Q: What does DFT (r2SCAN) give for Ho<sub>5</sub>Tl<sub>3</sub> (I4/mcm, #140) (remark: 4f moments left out)?
A: The magnetic moment is 0.00 μB per atom.